Calculated properties

According to r2SCAN meta-GGA, Ca5Rh6Sb6 (space group Im-3m, No. 229) has a net spin moment of 0.00 μ_B/atom.

According to r2SCAN meta-GGA, Bi(BF4)F2 (space group P1, No. 1) has a net spin moment of 0.00 μ_B/atom.

At the r2SCAN meta-GGA level, NiGaGe (space group F-43m, No. 216) shows a net spin moment of 0.00 μ_B/atom.

At the r2SCAN meta-GGA level, Li2PdP (space group F-43m) shows a net spin moment of 0.00 μ_B/atom.

According to r2SCAN+rVV10, Rb4Sb2O5 (space group P21/m, No. 11) has a net spin moment of 0.00 μ_B/atom.

At the r2SCAN meta-GGA level, DyPtGe (space group Pnma, No. 62) (remark: 4f moments left out) shows a net spin moment of 0.00 μ_B/atom.

At the rev-vdW-DF2 level, TiNbS6 (space group Pm, No. 6) shows a net spin moment of 0.00 μ_B/atom.

According to r2SCAN meta-GGA, NaOs2O5Cl2 (space group Amm2) has a net spin moment of 0.00 μ_B/atom.

At the r2SCAN meta-GGA level, MgZnO2 (space group P4/mmm) shows a net spin moment of 0.00 μ_B/atom.

At the r2SCAN+rVV10 level, Rb2LiAlH6 (space group R-3m, No. 166) shows a net spin moment of 0.00 μ_B/atom.

At the r2SCAN meta-GGA level, CaRh6SiP3 (space group P-6m2, No. 187) shows a net spin moment of 0.00 μ_B/atom.

According to r2SCAN meta-GGA, HfCo3 (space group Pm-3m, No. 221) has a net spin moment of 0.70 μ_B/atom. In experiments on HfCo3 (C15, Fd-3m), the saturation moment per atom is 0.09 μB.

According to r2SCAN meta-GGA, Tc2MnSi (space group Fm-3m) has a net spin moment of 0.00 μ_B/atom.

According to r2SCAN meta-GGA, BaTaNbO6 (space group P3) has a net spin moment of 0.00 μ_B/atom.

According to r2SCAN meta-GGA, GaSi3P (space group Cc, No. 9) has a net spin moment of 0.00 μ_B/atom.

According to r2SCAN meta-GGA, CsNaO (space group P4/nmm, No. 129) has a net spin moment of 0.00 μ_B/atom.

At the DFT-LDA level, RbBO2 (space group Fd-3m) shows a net spin moment of 0.00 μ_B/atom.

At the rev-vdW-DF2 level, BiF3 (space group Cmcm, No. 63) shows a net spin moment of 0.00 μ_B/atom.

According to DFT (PBEsol), SrMg2Cd2 (space group I4/mmm) has a net spin moment of 0.00 μ_B/atom.

According to r2SCAN meta-GGA, LiAl2VN4 (space group Pmn21) has a net spin moment of 0.00 μ_B/atom.

According to r2SCAN+rVV10, KP7 (space group P21/m, No. 11) has a net spin moment of 0.00 μ_B/atom.

According to r2SCAN meta-GGA, ZnGeO3 (space group Pmma, No. 51) has a net spin moment of 0.00 μ_B/atom.

According to r2SCAN+rVV10, LuI2Br (space group C2/m, No. 12) has a net spin moment of 0.00 μ_B/atom.

According to r2SCAN+rVV10, NaAlSi (space group P4/nmm, No. 129) has a net spin moment of 0.00 μ_B/atom.